Calculated properties

When the reaction F* + H* → HF(g) (recombinative desorption) at facing atoms of two dimer rows (Si-F and Ge-H) on (001)-(2×1) surface of Si, clean away from the reaction site (2.36 nm² surface cell) is calculated with r2SCAN+rVV10 (remark: a bare dimer is flat rather than buckled in some state), the d(F–H) at the TS (bond formed) is 1.08 Å, the d(Ge–H) at the TS (bond cleaved) is 2.13 Å, the d(Si–F) at the TS (bond cleaved) is 2.04 Å and the minimum possible magnitude of the imaginary frequency at the saddle point is 291 cm⁻¹.